We ran r2SCAN-L on PbHgSe2 (space group #12) (remark: doubtful: it includes the strain energy of another functional's geometry) and found that its ΔE_f is -0.36 eV atom⁻¹.